Simulation summary

We ran r2SCAN+rVV10 on SiH2(NHtBu)2 adsorbed on bare monoclinic HfO2(-111) (coverage 0.76 per nm², intact) (remark: not checked against measurements; at best metastable, as a reacted form is lower in r2SCAN+rVV10) and found that its E_slab+ads − E_slab − E_ads,free is -2.51 eV.
When gaseous HfCl(NH3) (name: amminechlorohafnium) is calculated with ωB97M-V//ωB97X-D3(BJ), the spin multiplicity of the ground state is 2.
We ran HSE06 hybrid DFT on polar orthorhombic (Pca21) Hf0.5Zr0.5O2 with Ga on 6.25% of the cation sites and F on 3.12% of the anion sites (stress-free, one quasi-random Hf15Zr15Ga2O62F2 cell, single domain, axis 1 the long one and 3 along the polarization as counted from fluorite) (remark: not checked against measurements) and found that its stiffness tensor element c11 is 303 GPa, its stiffness tensor element c22 is 391 GPa, its stiffness tensor element c33 is 399 GPa, its stiffness tensor element c23 is 129 GPa, its stiffness tensor element c13 is 86 GPa and its stiffness tensor element c12 is 111 GPa.
We ran r2SCAN + Landauer transport on Si at the Σ5 (310)[001] symmetric tilt grain boundary in bcc Mo (substituting for Mo, 3.19 solute atoms per nm²) (remark: this method missed its lab check on pure metals' clean boundaries; the solute changed the boundary's structure) and found that its excess specific resistance relative to the clean boundary is 0.327 fΩ m², its ASR (area-specific resistance) is 0.993 fΩ m², its mean electron reflection probability is 54.9 % and its Landauer conductance per unit area is 0.5532 ×10¹⁵ S/m².
When the reaction HCOOH → O2CH* + H* (by O-H scission, opening one of the surface's Si-O bonds) on methylated a-SiO2 (SiOCH model) with 2.8 Si-CH3 and 1.4 OH per nm² (1.45 nm² cell) is calculated with ωB97M-V//r2SCAN+rVV10 (remark: not checked against measurements; one patch of a glass that a learned potential made; the slab may have a lower form), the ΔE, separated reactants → adsorbed products is 0.28 eV.
We ran PBE0-D3(BJ) on the gas-phase reaction Ru(MeCp)(dmpd) + H2 → Ru(dmpd)H + MeCpH (dmpd: 2,4-dimethylpentadienyl) (remark: not checked against measurements; the saddle lies below the separated products; oxidative addition wasn't searched) and found that its one-step enthalpic barrier at 298 K, measured from the isolated reactants is 177.4 kJ mol⁻¹ and its ΔS^‡ of the elementary step at 298 K and 1 bar, vs. separated reactants is -119 J/(mol K).
We ran r2SCAN meta-GGA on an O atom (bonded to 2 In and 1 Ga; to 3 In and 1 Ga without the defect; 2.81 Å from the defect) at interstitial H (charge -1; as a hydroxyl; nearest metals In at 2.6 Å, In at 2.6 Å, Ga at 2.6 Å, In at 3.0 Å and In at 3.1 Å) in amorphous indium gallium zinc oxide with an atomic ratio of In:Ga:Zn = 2:1:1 (remark: such values missed their lab check; a learned potential made the glass; it may ionize in a larger cell; metals trap two of the electrons, and in HSE06 such forms are almost never as stable as charge +1; includes a lasting rearrangement of the glass) and found that its oxygen-17 quadrupolar coupling C_Q is -3.66 MHz and its quadrupole asymmetry parameter η is 0.64.
We ran HSE06-D3//r2SCAN+rVV10 on HfCl4 adsorbed on fluorinated bixbyite Y2O3(111) with 3.1 bridging F per nm² (coverage 0.52 per nm², intact) (remark: not checked against measurements; partly dissociated, with a bond stretched by over 18%) and found that its E_slab+ads − E_slab − E_ads,free is -3.42 eV.